[Hf(C₃H₂O₄)₂(OH)(H₂O)₂]⁻(aq) (pentagonal bipyramidal, singlet, ligand bound by 4 carboxyl O; ligand, in any protonation state: malonate) was studied in B3LYP-D4/C-PCM with 12 explicit outer waters, where its average Hf–O(carboxyl) bond length equals 2.150 Å, its ⟨r(Hf–OOH)⟩ equals 2.028 Å, its mean hafnium–oxygen distance for inner-sphere water ligands equals 2.264 Å, its total number of HBs donated to the outer solvating waters equals 4 and its total number of HBs accepted from the outer solvating waters equals 9.